Simulation summary

Interstitial K at the Frank partial of vacancy type in Si (Fd-3m) (Burgers vector 1/3⟨111⟩, line along ⟨110⟩, fault plane (111), core structure: 5/7 ring, with every atom fourfold, one defect per 15.4 Å of line) was studied in DFT-r2SCAN, where its distance from K to its nearest atom (at the core, charge +1) equals 3.03 Å, its Löwdin charge of K (at the core, charge +1) equals 0.82 e, its distance of its best site from the core's centre (charge +1) equals 2.2 Å and its excess Voronoi volume of its best site in the clean core (charge +1) equals 1.0 %.